We ran r2SCAN meta-GGA on rhombohedral AsCuS2 (R-3) and found that its E_form is -0.17 eV atom⁻¹.

We ran r2SCAN+rVV10 on monoclinic I6PdPu (C2/m) and found that its E_form is -0.75 eV atom⁻¹.